First-principles data

DFT (r2SCAN) gives Mn on Al's site in α-Al2O3 (space group R-3c) (net spin 4 μB at charge 0 and 5 μB at charge -1) (remark: such energies were too low in their lab check) a vertical optical emission energy, conduction band to defect, charge 0 before capture of 2.15 eV, a vertical optical transition energy for electron ionization at q = -1 of 5.21 eV, a vertical PL energy, valence band hole captured by the defect at q = -1 of 1.94 eV and a vertical valence-band-to-defect transition energy, initial charge 0 of 5.00 eV.
HISS predicts that As on the Ga site in CuAu-type InGaAs2 (spin magnetic moments of 1 and 0 μB in charge states +1 and 0, respectively) (remark: such values missed their lab check) has a vertical optical emission energy, conduction band to defect, charge +1 before capture of 0.06 eV, a vertical optical transition energy for electron ionization at q = 0 of 0.33 eV, a vertical PL energy, valence band hole captured by the defect at q = 0 of 0.61 eV and a vertical valence-band-to-defect transition energy, initial charge +1 of 0.88 eV.
HISS predicts that Co substituting for Si in sinoite (disilicon dinitride oxide) (spin magnetic moments of 4 and 3 μB in charge states -1 and -2, respectively) (remark: such values missed their lab check) has a vertical optical emission energy, conduction band to defect, charge -1 before capture of 2.85 eV, a vertical optical transition energy for electron ionization at q = -2 of 4.51 eV, a vertical PL energy, valence band hole captured by the defect at q = -2 of 2.92 eV and a vertical valence-band-to-defect transition energy, initial charge -1 of 4.58 eV.
DD-r2SCAN gives a Ga vacancy defect neighboring Zn on the Ga site in monoclinic IGZO (space group No. 10) (ordered cation arrangement, net magnetization 4 μB (q = +2), 3 μB (q = +1)) (remark: the same atoms are lower as another defect; such values missed their lab check) a vertical optical emission energy, conduction band to defect, charge +2 before capture of 2.01 eV and a vertical valence-band-to-defect transition energy, initial charge +2 of 2.07 eV.
hybrid DFT (HSE06) predicts that Fe in an interstitial position neighboring a substitutional C atom in diamond cubic silicon (space group No. 227) (spin magnetic moments of 3 and 2 μB in charge states +1 and 0, respectively, metastable in charge state 0) (remark: the pair isn't bound at some charges; such energies were too low in their lab check) has a vertical optical emission energy, conduction band to defect, charge +1 before capture of 0.06 eV, a vertical optical transition energy for electron ionization at q = 0 of 0.22 eV, a vertical PL energy, valence band hole captured by the defect at q = 0 of 0.92 eV and a vertical valence-band-to-defect transition energy, initial charge +1 of 1.08 eV.
HISS gives Re substituting for Mg in cubic magnesium oxide (space group No. 225) (spin magnetic moments of 1 and 0 μB in charge states 0 and -1, respectively) (remark: such values missed their lab check) a vertical optical emission energy, conduction band to defect, charge 0 before capture of 0.24 eV, a vertical optical transition energy for electron ionization at q = -1 of 2.72 eV, a vertical PL energy, valence band hole captured by the defect at q = -1 of 5.09 eV and a vertical valence-band-to-defect transition energy, initial charge 0 of 7.57 eV.
DFT (r2SCAN) gives H in an interstitial position neighboring W substituting for Hf in m-hafnium oxide (spin magnetic moments of 2 and 1 μB in charge states -1 and -2, respectively, metastable in charge state -1) (remark: the host also self-traps holes; such energies were too low in their lab check) a vertical PL energy, valence band hole captured by the defect at q = -2 of 2.60 eV.
HISS gives a vacancy of C next to interstitial H in 4H-SiC (space group P63mc) (on the hexagonal site of C, net spin 1 μB at charge +2 and 0 μB at charge +1, in a metastable form at charge +1) (remark: one charge is never the lowest (negative U); such values missed their lab check) a vertical optical emission energy, conduction band to defect, charge +2 before capture of 1.82 eV, a vertical optical transition energy for electron ionization at q = +1 of 3.32 eV, a vertical PL energy, valence band hole captured by the defect at q = +1 of 0.36 eV and a vertical valence-band-to-defect transition energy, initial charge +2 of 1.86 eV.
hybrid DFT (HSE06) gives H in an interstitial position neighboring N substituting for O in c-indium oxide (spin magnetic moments of 1 and 0 μB in charge states +1 and 0, respectively, metastable in charge state +1) (remark: one charge is never the lowest (negative U); such energies were too low in their lab check) a vertical optical emission energy, conduction band to defect, charge +1 before capture of 0.83 eV and a vertical optical transition energy for electron ionization at q = 0 of 2.54 eV.
HISS gives P on Si's site next to interstitial H in alpha-quartz SiO2 (space group P3221) (net spin 1 μB at charge +1 and 0 μB at charge 0, in a metastable form at charge 0) (remark: it has rearranged away from the named sites; one charge is never the lowest (negative U); such values missed their lab check) a vertical optical emission energy, conduction band to defect, charge +1 before capture of 3.32 eV, a vertical optical transition energy for electron ionization at q = 0 of 7.41 eV, a vertical PL energy, valence band hole captured by the defect at q = 0 of 1.56 eV and a vertical valence-band-to-defect transition energy, initial charge +1 of 5.66 eV.
DD-r2SCAN gives Be substituting for Ga in β-gallium oxide (space group No. 12) (Ga site type: 4 × O at mean 1.84 Å, spin polarization 1 μB at q = 0 and 0 μB at q = -1) (remark: the host also self-traps holes; such values missed their lab check) a vertical PL energy, valence band hole captured by the defect at q = -1 of 0.47 eV and a vertical valence-band-to-defect transition energy, initial charge 0 of 3.78 eV.
DFT (r2SCAN) gives Bi on La's site in hexagonal La2O3 (space group P-3m1) (net spin 0 μB at charge 0 and 1 μB at charge -1, in a metastable form at charge 0) (remark: one charge is never the lowest (negative U); the host also self-traps holes; such energies were too low in their lab check) a vertical PL energy, valence band hole captured by the defect at q = -1 of 2.01 eV.